wurtzite Zn0.67Mg0.33O with Sn on 2.08% of the cation sites and compensating vacancies on 2.08% of the cation sites, stress-free, one quasi-random Zn30Mg16SnO48 cell by r2SCAN+rVV10 → mean Born effective charge of Zn (perpendicular to c) 2.02 e, mean Born effective charge of Zn (along c) 2.06 e, mean Born effective charge of Mg (perpendicular to c) 1.88 e, mean Born effective charge of Mg (along c) 2.01 e, mean Born effective charge of Sn (perpendicular to c) 3.34 e, mean Born effective charge of Sn (along c) 3.92 e
wurtzite ZnO, stress-free by r2SCAN+rVV10 → mean Born effective charge of Zn (perpendicular to c) 2.09 e, mean Born effective charge of Zn (along c) 2.14 e, mean Born effective charge of O (perpendicular to c) -2.09 e, mean Born effective charge of O (along c) -2.14 e
Be-doped wurtzite ZnO with Be on 25% of cation sites, zero external stress, random alloy modelled by one Zn36Be12O48 SQS by r2SCAN+rVV10 → mean Born effective charge of Zn (perpendicular to c) 2.03 e, mean Born effective charge of Zn (along c) 2.11 e, mean Born effective charge of Be (perpendicular to c) 1.94 e, mean Born effective charge of Be (along c) 1.95 e, mean Born effective charge of O (perpendicular to c) -2.01 e, mean Born effective charge of O (along c) -2.07 e
cation-deficient wurtzite ZnO with 4.17% of cation sites vacant to compensate Hf on 4.17% of cation sites, zero external stress, random alloy modelled by one Zn44Hf2O48 SQS by r2SCAN+rVV10 → mean Born effective charge of Zn (perpendicular to c) 2.08 e, mean Born effective charge of Zn (along c) 2.13 e, mean Born effective charge of Hf (perpendicular to c) 3.86 e, mean Born effective charge of Hf (along c) 4.51 e, mean Born effective charge of O (perpendicular to c) -2.07 e, mean Born effective charge of O (along c) -2.14 e
wurtzite ZnO with Ca on 8.33% of the cation sites, stress-free, one quasi-random Zn44Ca4O48 cell by r2SCAN+rVV10 → mean Born effective charge of Zn (perpendicular to c) 2.07 e, mean Born effective charge of Zn (along c) 2.11 e, mean Born effective charge of Ca (perpendicular to c) 2.28 e, mean Born effective charge of Ca (along c) 2.36 e, mean Born effective charge of O (perpendicular to c) -2.09 e, mean Born effective charge of O (along c) -2.13 e
wurtzite ZnO with Ca on 25% of the cation sites, (0001) film at -3% biaxial strain, one quasi-random Zn36Ca12O48 cell by r2SCAN+rVV10 → mean Born effective charge of Zn (perpendicular to c) 2.00 e, mean Born effective charge of Zn (along c) 2.09 e, mean Born effective charge of Ca (perpendicular to c) 2.28 e, mean Born effective charge of Ca (along c) 2.33 e, mean Born effective charge of O (perpendicular to c) -2.07 e, mean Born effective charge of O (along c) -2.15 e
t-Hf0.5Zr0.5O2:Zn (P42/nmc) with 9.38% Zn on the cation sublattice and 4.69% charge-compensating V_O on the O sublattice, zero external stress, random alloy modelled by one Zr15Hf14Zn3O61 SQS by r2SCAN+rVV10 (remark: the tetragonal cell is distorted, and is tetragonal only on average) → mean Born effective charge of Zn 2.36 e, mean Born effective charge of Hf 5.20 e, mean Born effective charge of Zr 5.28 e, mean Born effective charge of O -2.61 e
Mg-doped wurtzite ZnO with Mg on 50% of cation sites, (0001) film, equibiaxial strain -1%, one SQS realization, cell contents Zn24Mg24O48 by r2SCAN+rVV10 → mean Born effective charge of Zn (perpendicular to c) 1.96 e, mean Born effective charge of Zn (along c) 2.03 e, mean Born effective charge of Mg (perpendicular to c) 1.87 e, mean Born effective charge of Mg (along c) 1.94 e, mean Born effective charge of O (perpendicular to c) -1.92 e, mean Born effective charge of O (along c) -1.98 e